Calculated properties

Formula  Symmetry  Case  Theory  Remark  Substitution energy [eV]
TaLaMg2O6  R-3  Ba at the La position, 1/4 substitution  MACE-MPA-0 (machine-learned potential)  -  2.70
VTaC2  R-3m  W substituting for Ta, 1 in 7  PET-MAD-S 1.6 (machine-learned potential)  -  1.77
RuReB4  P-6m2  Mn at the Ru position, 1/4 substitution  PET-OMat-S (machine-learned potential)  -  -0.01
Ti2AlN  P63/mmc  S substituting for N, 1 in 8  PBEsol  -  2.63
SnSi3O8  Immm  In at the Sn position, 1/4 substitution  PBEsol  -  2.41
MoTiTe4  P-6m2  I at the Te position (next to 3 Mo), 1/16 substitution  LDA  doubtful: it includes the strain energy of another functional's geometry  0.06
In2GaSe3  P1  Ge substituting for Ga (site 2 of 2), 1 in 6  r2SCAN+D3(BJ)  -  1.83
InGa3SeS3  P3m1  As substituting for Se, 1 in 4  SevenNet-l3i5+D3(BJ) (machine-learned potential)  -  1.43
AlRu2Ta  P4/mmm  Pt at the Ru position, 1/16 substitution  PBEsol  -  0.39
fcc protactinium metal  -  Ta on a lattice site, 1/27 substitution  r²SCAN  -  1.00
PtSnS4  P-3m1  Bi at the Sn position, 1-in-4 doping, with +2% equibiaxial strain parallel to (0001)  r2SCAN+D3(BJ)-ATM+SOC  -  1.78
CrTiN2  P4/mmm  Ni at the Cr position, 1/8 substitution  r²SCAN  -  1.70